Calculated properties

[RPBE on rescaled r²SCAN geometries] Mo (Im-3m), free-standing 0.73 nm thick (111) film, 8 atomic layers, with 5.8 F atoms/nm² adsorbed in an ordered layer on the top face, 300 K, current along [10-1] (remark: not checked against measurements): ballistic electrical conductance per unit transverse length = 5.70 G₀/nm, ballistic conductance per unit cross-sectional area = 0.602 ×10¹⁵ S/m², ballistic conductance per unit area normalised by its bulk value = 0.516, conductivity relative to bulk at the same constant relaxation time = 0.148, ballistic conductance ratio G/G_clean (same crystallographic direction) = 0.799